{"compound": "h-BN", "space_group": "P63/mmc", "system": "C on B's site next to a vacancy of B, at the measured lattice, charge 0, spin 1, about Cs symmetry, nucleus: N with 1 C at 1.30 Å and 1 B at 1.45 Å, 2.77 Å from the atom with the most spin", "method": "PBEsol on HSE06 geometries", "remark": "not fully relaxed", "¹⁴N Fermi contact hyperfine constant [MHz]": 41.9, "dipolar hyperfine coupling T of ¹⁴N (A∥ = A_iso + 2T) [MHz]": 7.26, "¹⁴N quadrupole coupling constant e²qQ/h [MHz]": -1.56, "Voronoi spin population of the atom [electrons]": 0.300}
{"compound": "β-Si3N4", "system": "complex formed by a Si-on-N antisite defect and a Hf dopant on a Si site, charge -2, spin 1/2, on the N site with 3 Si at a mean 1.74 Å, about C1 symmetry, nucleus: N with 3 Si at 1.70 to 1.81 Å, 4.16 Å from the atom with the most spin", "method": "DD-PBE0 on HSE06 geometries", "¹⁴N Fermi contact hyperfine constant [MHz]": 20.5, "dipolar hyperfine coupling T of ¹⁴N (A∥ = A_iso + 2T) [MHz]": 2.17, "¹⁴N quadrupole coupling constant e²qQ/h [MHz]": -2.26, "Voronoi spin population of the atom [electrons]": 0.054}
{"compound": "wurtzite AlN", "space_group": "P63mc", "system": "Y on Al's site next to a vacancy of N, charge 0, spin 1/2, about Cs symmetry, nucleus: N with 3 Al at 1.86 to 1.87 Å and 1 Y at 2.26 Å, 2.26 Å from the atom with the most spin", "method": "DD-PBE0 on HSE06 geometries", "¹⁴N Fermi contact hyperfine constant [MHz]": -0.40, "dipolar hyperfine coupling T of ¹⁴N (A∥ = A_iso + 2T) [MHz]": 0.90, "¹⁴N quadrupole coupling constant e²qQ/h [MHz]": -0.81, "Voronoi spin population of the atom [electrons]": 0.021}
{"compound": "GaN", "system": "complex formed by a P dopant on a N site and a B dopant on a Ga site, charge +1, spin 1/2, about Cs symmetry, nucleus: N with 1 B at 1.57 Å and 3 Ga at 2.02 to 2.05 Å, 2.83 Å from the atom with the most spin, mean of 2 alike", "method": "DD-PBE0 on HSE06 geometries", "remark": "this charge is never the stable one", "¹⁴N Fermi contact hyperfine constant [MHz]": 9.75, "dipolar hyperfine coupling T of ¹⁴N (A∥ = A_iso + 2T) [MHz]": 4.93, "¹⁴N quadrupole coupling constant e²qQ/h [MHz]": -0.94, "Voronoi spin population of the atom [electrons]": 0.094}
{"compound": "monoclinic HfO2", "space_group": "P21/c, #14", "system": "complex formed by an interstitial Li atom and a N dopant on an O site, charge +1, spin 1/2, on the O site with 3 Hf at a mean 2.08 Å, about C1 symmetry, nucleus: N with 1 Li at 2.11 Å and 3 Hf at 2.14 to 2.22 Å, part of the defect and with the most spin", "method": "HSE", "remark": "this charge is never the stable one", "¹⁴N Fermi contact hyperfine constant [MHz]": 18.8, "dipolar hyperfine coupling T of ¹⁴N (A∥ = A_iso + 2T) [MHz]": 36.8, "¹⁴N quadrupole coupling constant e²qQ/h [MHz]": 6.30, "η_EFG": 0.08, "Voronoi spin population of the atom [electrons]": 0.844, "PAW-sphere s spin population of the atom [electrons]": 0.017}
{"compound": "rutile SnO2", "system": "complex formed by a Zn dopant on a Sn site and a N dopant on an O site, charge +2, spin 1/2, about C1 symmetry, nucleus: N with 2 O at 1.35 to 1.36 Å and 1 Zn at 2.17 Å, part of the defect and with the most spin", "method": "r2SCAN on HSE06 geometries", "remark": "in a test radical the isotropic part was over 25% off the all-electron value", "¹⁴N Fermi contact hyperfine constant [MHz]": 54.7, "dipolar hyperfine coupling T of ¹⁴N (A∥ = A_iso + 2T) [MHz]": 39.0}
{"compound": "cubic Y2O3", "space_group": "Ia-3", "system": "N on O's site next to a vacancy of O, charge +2, spin 1/2, about C1 symmetry, nucleus: N with 4 Y at 2.21 to 2.89 Å, part of the defect and with the most spin", "method": "PBEsol on HSE06 geometries", "¹⁴N Fermi contact hyperfine constant [MHz]": 14.5, "dipolar hyperfine coupling T of ¹⁴N (A∥ = A_iso + 2T) [MHz]": 32.4, "¹⁴N quadrupole coupling constant e²qQ/h [MHz]": 5.54, "Voronoi spin population of the atom [electrons]": 0.791}
{"compound": "m-ZrO2", "system": "complex formed by a N dopant on an O site and a Ga dopant on a Zr site, charge +3, spin 1/2, on the O site with 3 Zr at a mean 2.09 Å, about C1 symmetry, nucleus: N with 2 O at 1.29 to 1.35 Å, 1 Ga at 1.94 Å and 1 Zr at 2.79 Å, part of the defect and with the most spin", "method": "r2SCAN on HSE06 geometries", "remark": "in a test radical the isotropic part was over 25% off the all-electron value", "¹⁴N Fermi contact hyperfine constant [MHz]": 53.4, "dipolar hyperfine coupling T of ¹⁴N (A∥ = A_iso + 2T) [MHz]": 31.9}